DFT results

1. LiCuO (Cmme): HSE06 calculated E_g 1.88 eV
2. Cu3Ni (Cmmm), (100)-plane biaxial strain: +1.2%: PBE cell volume per atom 11.9 A^3/atom
3. NbTaLiNaO6 (R3), uniaxial strain ∥ [1-100]: -0.5%: PBE conduction-band effective mass 1.35 m_e
4. HfSeTe, free-standing 2D crystal, isotropic in-plane strain of +3%: PBE CBM depth below vacuum 4.63 eV
5. ordered Ge0.25Si0.75C (Cm), (001)-plane biaxial strain: +1%: PBE cell volume per atom 11.6 A^3/atom
6. CrTiCSi (R3m), -4.5% strain along the [0001] axis, no transverse cell relaxation: PBEsol calculated E_g 0.00 eV
7. V2NaO5 (Pmmn), relaxed from the Pmn2_1 phase: r2SCAN+rVV10 (remark: doubtful: it includes the strain energy of another functional's geometry) E_form -2.59 eV/atom
8. GeSnS2Se2, free-standing 2D crystal, isotropic in-plane strain of +1.2%: PBE+D3(BJ) CBM depth below vacuum 5.61 eV
9. TaZrSi4 (P2): r2SCAN (remark: doubtful: a label or description may not fit the structure that was computed) mean radius of the first coordination shell around the tantalum site 2.866 Å
10. SnO2 (I-42d): PBEsol lowest zone-center optical phonon frequency (negative if imaginary) 109.7 1/cm, one-third of the trace of the high-frequency dielectric tensor 3.028, orientationally averaged refractive index in the long-wavelength limit 1.740, birefringence (n_e − n_o) 0.001; vs observed: SnO2 (cassiterite, P42/mnm): size of the birefringence = 0.098 (at 589 nm); SnO2 (rutile, P42/mnm): electronic permittivity = 4, refractive index = 2.006
11. hcp hafnium metal (P63/mmc): r2SCAN DOS near E_F (about ±0.2 eV) 0.676 states/eV per atom, average v_F 4.246 10⁵ m/s
12. GeCuPF (P4/mmm), constrained to the SnCuPF lattice: PBEsol Debye characteristic temperature from elastic data 338.0 K
13. AlAuSe2 (P3m1): PBE cell volume per atom 27.0 A^3/atom
14. Nb5N6 (P63/mcm), +3% equibiaxial strain in (11-20), other strain components zero: LDA average distance from each atom to its closest neighbor 2.156 Å, minimum first-shell distance around Nb 2.145 Å, longest center-to-vertex distance in the Nb coordination polyhedron 2.214 Å
15. K2Li8TaNbO10 (P1): optB88-vdW harmonic mean of the directional hole effective masses 2.292 m_e
16. CrNa2O2F (P-3m1): PBE+U E_form -2.47 eV/atom
17. Bi2Se3 (dibismuth triselenide), free-standing 2D crystal, isotropic in-plane strain of +1%: PBE strain energy 1.230 meV per atom, mean normal membrane stress (tension positive) 0.785 N/m
18. ordered Si1.5Ge0.5C (P3m1): AM05 (remark: doubtful: it includes the strain energy of another functional's geometry) E_form 0.20 eV/atom
19. Ti3YN4 (Pm-3m): GFN1-xTB (tight binding) (remark: without LO-TO splitting) ω_max(Γ) 658 1/cm
20. ordered Ge1.5Si1.5N4 (C2), (010)-plane biaxial strain: +1.2%: PBE (remark: doubtful) harmonic mean of the directional hole effective masses 1.436 m_e, strain energy 2.910 meV per atom
21. Ga4Se3S (P3m1), +2% biaxial strain in the (0001) plane: GW (G0W0@PBE) calculated direct band gap 1.162 eV
22. AlB3N3P (Pmm2): PBE+D3(BJ) E_form -0.55 eV/atom
23. Cu3PBi (Pmm2): PBEsol E_form 0.13 eV/atom
24. ordered PtGe0.25Si0.75 (Pmc21), uniaxial strain ∥ [010]: +2%: PBE (remark: doubtful: the average over energy may be far from the value at the Fermi level itself, and can even change the other way) DOS near E_F (about ±0.4 eV) 0.275 states/eV per atom
25. VWS4 (P-6m2): PBE+D3(BJ) magnetic moment per atom 0.12 μB per atom
26. InScO3 (R3c): PBE conduction-band effective mass 0.40 m_e
27. Sb2Se2Te, sheet: PBE conduction-band effective mass 0.10 m_e
28. ordered Ga0.75Al0.25P (R3m), P = 1.5 GPa: r2SCAN+rVV10 harmonic mean of the directional hole effective masses 0.284 m_e
29. Ni4TiPbO8 (F-43m): MACE-MPA-0 (machine-learned potential) (remark: not the ground state) cell volume per atom 11.3 A^3/atom
30. Ga5AlN6 (P31m): vdW-DF-cx (remark: doubtful: it includes the strain energy of another functional's geometry) E_form -0.90 eV/atom
31. NiAs-type MoN (P63/mmc): SCAN (remark: doubtful: the k-mesh, or the interpolation on it, may be too coarse) DOS near E_F (about ±0.2 eV) 0.447 states/eV per atom
32. TiZrSrBaO6 (F-43m): optB88-vdW cell volume per atom 13.5 A^3/atom